{"formula": "CsYZn2Se4", "sg": "C2/m", "xc": "r2SCAN+rVV10", "total magnetic moment per atom [Bohr magnetons per atom]": 0.00}
{"formula": "BaPt", "sg": "Cmcm", "xc": "DFT-r2SCAN", "total magnetic moment per atom [Bohr magnetons per atom]": 0.00}
{"formula": "AcRh2", "sg": "Fd-3m", "xc": "DFT-r2SCAN", "total magnetic moment per atom [Bohr magnetons per atom]": 0.00}
{"formula": "AcPt2Si2", "sg": "C2/m", "xc": "DFT-r2SCAN", "total magnetic moment per atom [Bohr magnetons per atom]": 0.00}
{"formula": "HgTeO2F4", "sg": "P-1", "xc": "r2SCAN+rVV10", "total magnetic moment per atom [Bohr magnetons per atom]": 0.00}
{"formula": "Li2BaSiTe4", "sg": "I-42m", "xc": "DFT-r2SCAN", "total magnetic moment per atom [Bohr magnetons per atom]": 0.00}
{"formula": "Zn2BeS3", "sg": "Imm2", "xc": "r2SCAN+rVV10", "total magnetic moment per atom [Bohr magnetons per atom]": 0.00}
{"formula": "Mo2SeCl2", "sg": "Cmcm", "xc": "r2SCAN+rVV10", "total magnetic moment per atom [Bohr magnetons per atom]": 0.00}